First-principles data

Formula	Symmetry	Case	Functional	Remark	Result
triclinic MgZnCd3Te5	#1	-	r²SCAN	-	harmonic average of the effective mass of holes over crystal directions 0.268 m_e; G_VRH 15.61 GPa; Young's modulus E in the Hill approximation 41.59 GPa; maximum phonon frequency at Γ (simulation cell) 247.8 cm-1; mixing energy relative to MgZn4Te5 and MgCd4Te5 in the I-4 structure 2.087 meV per atom; νH 0.332
tetragonal CaMgAu2	#123	-	vdW-DF	without LO-TO splitting	highest Γ-point phonon frequency 222 cm-1
orthorhombic Ru5Rh3	#38	-	MACE-MPA-0 (machine-learned potential)	without LO-TO splitting	highest Γ-point phonon frequency 230 cm-1
orthorhombic Ag2ZnSiS2Se2	#42	-	MACE-MPA-0 (machine-learned potential)	-	Debye temperature derived from elastic moduli 215.6 K
rhombohedral HfCu3SeS3	#160	-	AM05	-	calculated bandgap 0.0 eV
tetragonal Ca4AsTe2Cl	#139	same cell size and shape as Ca4SbTe2Cl	HSE06	-	calculated minimum direct energy gap 2.412 eV
orthorhombic Ba2MnCo3Sb4	#21	-	r²SCAN	doubtful: it relaxed to a cell whose proportions differ from the given one's by over 8%	magnetization M 0.8 μB per atom
tetragonal CsKRb2Li4Te4	#107	biaxially strained by +1.5% in the (001) plane	HSE06	-	calculated minimum direct energy gap 3.107 eV
cubic ScMnNiPt	#216	same cell size and shape as ScMnRhPt	PBEsol	-	calculated bandgap 0.0 eV
monoclinic Lu2Se3	#11	-	PBEsol	-	lowest ω_opt(Γ) (< 0 if imaginary) 57.79 cm-1
cubic NbFe5	#216	at 6 gigapascals	r²SCAN	-	electronic DOS in a window of about ±0.2 eV centered on the Fermi energy 0.643 states/eV per atom; spin polarisation in the vicinity of the Fermi level -34.05 %; maximum local spin moment 3.055 μB
ScZn2Ge	P4/mmm	-	HSE06	-	electronic DOS in a window of about ±0.2 eV centered on the Fermi energy 0.223 states/eV per atom; Fermi velocity averaged over the Fermi surface 10.54 10⁵ m/s; G_VRH 59.40 GPa; Young's modulus E in the Hill approximation 144.3 GPa; C11 168.2 GPa; C12 64.64 GPa